Calculations on Al(CH2CHCH2)(CH3)* → Al(CH3)* + CH2CHCH2* on Al/Ni-terminated NiAl(110) with rev-vdW-DF2 (remark: this method puts whole depositions too far uphill) yield a reaction energy (each species adsorbed separately) of 0.00 eV.

Calculations on the reaction SiH3(nBu) → SiH2(nBu)* + H* (SiH3(nBu) = butylsilane) on bare Ru(0001) (1.01 nm² cell) with r2SCAN+rVV10 (remark: not checked against measurements; other bonds change too) yield a reaction energy (from the separated reactants to the adsorbed products) of -4.11 eV.

Calculations on *CH2NH → *CHNH + *H on t-MoSi2(112) (tetragonal phase, Si-terminated) with optB88-vdW//rev-vdW-DF2 (remark: not checked against measurements) yield a reaction energy (each species adsorbed separately) of 0.33 eV.

Calculations on the reaction MoCl5 → MoCl4* + Cl* at a full inhibitor layer of aniline (bound by aniline → C6H6N* + H*; 2.7 per nm²) on bare (010) surface plane of NiSi (Pnma indexing, shortest cell edge along b) (1.13 nm² cell) with rev-vdW-DF2//r2SCAN+rVV10 (remark: not checked against measurements; the slab has a lower form) yield a reaction energy (from the separated reactants to the adsorbed products) of -2.19 eV.

With HSE06-D3(BJ)//r2SCAN+rVV10, we obtain for the reaction O-[C2H6ClSi]* + MoCl5 → O-MoCl4* + [C2H6ClSi]Cl at a full inhibitor layer of dichlorodimethylsilane (bound by SiMe2Cl2 + H* → SiC2H6Cl* + HCl; 2.8 per nm²), less one molecule per cell, on OH-terminated amorphous SiO2 (4.1 OH nm⁻²) (1.45 nm² cell) (remark: not checked against measurements; one patch of a glass that a learned potential made; the slab has a lower form) a reaction energy (from the separated reactants to the adsorbed products) of 0.05 eV and a reaction energy (from the separated reactants to the separated products) of -0.14 eV.

With r2SCAN+rVV10//rev-vdW-DF2, we obtain for CH3CH2CH2C_ad → CH3CH2CHC_ad + H_ad on TiSi2(021) (C49 phase, Si termination, axes b > c > a) (remark: not checked against measurements) a reaction energy (each species adsorbed separately) of 0.27 eV.

With optB88-vdW//rev-vdW-DF2, we obtain for cyclo[CCHCH2CHCHCHCH2CH]* + * → cyclo[CCCH2CHCHCHCH2CH]* + H* over Rh(111) (remark: not checked against measurements) a reaction energy (each species adsorbed separately) of -0.06 eV.

Calculations on the reaction Br* + H* → HBr(g) (recombinative desorption) at two neighbouring atoms of a step's edge (Si-Br and Si-H) on otherwise H-covered 4H-SiC(000-1) with bilayer steps (2.62 nm² cell) with RPBE//r2SCAN+rVV10 (remark: not checked against measurements; a structure isn't fully relaxed; its electronic state is in doubt) yield a reaction energy (to the separated products) of 3.39 eV and a desorption energy of the gaseous product of -0.03 eV.

Calculations on the reaction SnCl4 → SnCl3* + Cl* on OH-terminated amorphous HfO2 (6.7 OH nm⁻²) (1.19 nm² cell) with HSE06-D3(BJ)//r2SCAN+rVV10 (remark: not checked against measurements; one patch of a glass that a learned potential made) yield a reaction energy (from the separated reactants to the adsorbed products) of -1.90 eV.

With optB88-vdW//rev-vdW-DF2, we obtain for the reaction Ta(CH3CH(CH2)CH3)Cl4* + H* → TaCl4* + CH3CH(CH3)CH3* on Al-terminated Al3Ta(110) (remark: this method puts whole depositions too far uphill; the program warned about an electronic state) a reaction energy (each species adsorbed separately) of -1.57 eV.

Calculations on the reaction [C2H5O]* + MoO2Cl2 → Cl* + [C2H5O]MoO2Cl at a full inhibitor layer of ethanol (bound by EtOH + OH* → C2H5O* + H2O; 4.7 per nm²), less one molecule per cell, on OH-terminated amorphous Ta2O5 (4.7 OH nm⁻²) (1.27 nm² cell) with rev-vdW-DF2//r2SCAN+rVV10 (remark: not checked against measurements; in the adsorbed product the ligand only bridges to the surface; one patch of a glass that a learned potential made; the slab has a lower form) yield a reaction energy (from the separated reactants to the adsorbed products) of -0.62 eV.

Calculations on the reaction MoO2Cl* → MoOCl* + O* on Mo(321) with RPBE//rev-vdW-DF2 (remark: this method puts whole depositions too far uphill) yield a reaction energy (each species adsorbed separately) of -0.55 eV.

With RPBE//rev-vdW-DF2, we obtain for the reaction Ru(cyclo[CCHCHCHCH])* → Ru* + cyclo[CCHCHCHCH]* on Ru/Si-terminated CsCl-type RuSi(110) (remark: this method puts whole depositions too far uphill) a reaction energy (each species adsorbed separately) of 1.38 eV.

With RPBE//r2SCAN+rVV10, we obtain for the reaction Be (adatom) + Al (top layer) → Be (top layer) + Al (adatom) (an adatom's exchange into the top layer) on clean AlN(10-10) (1.23 nm² cell) (remark: not checked against measurements) a reaction energy of -0.78 eV.

With RPBE//rev-vdW-DF2, we obtain for the reaction MoOBr* → MoBr* + O* on Si-terminated Mo3Si(110) (remark: this method puts whole depositions too far uphill) a reaction energy (each species adsorbed separately) of 0.29 eV.

With optB88-vdW//rev-vdW-DF2, we obtain for the reaction NC(O)O* → CO2* + N* on Cu(111) (remark: not checked against measurements) a reaction energy (each species adsorbed separately) of 0.24 eV.